Formula & Space group & Functional & Strongest infrared line wavenumber [cm-1] & Band strength A of the most intense IR absorption [km/mol] & Total integrated IR intensity [km/mol] & Maximum polar LO phonon wavenumber [cm-1] \\
\hline
Bi2Se2S & Pnma & r²SCAN+rVV10 and r²SCAN & 79 & 888 & 3230 & 268 \\
LaIrSbO6 & P312 & PBEsol+U & 482 & 2710 & 6723 & 664 \\
SrCrIrO6 & P312 & r²SCAN+U and HSE06 & 491 & 2918 & 6680 & 681 \\
Ba4WN4Cl2 & P21/m & r²SCAN+rVV10 and r²SCAN & 723 & 2021 & 7087 & 908 \\